Simulation summary

At the GFN1-xTB (tight binding) level, Al5As2BiP2 (R3m) ((0001) biaxial strain, ε = -1.5%) shows a strain energy per atom of 3.830 meV atom⁻¹ and an average of the two in-plane principal stresses (tension taken as positive) of -1.585 GPa.

At the DFT-HSE06 level, YTiRh2 (P4/mmm) shows a lowest zone-center optical phonon frequency (negative if imaginary) of 97.56 1/cm.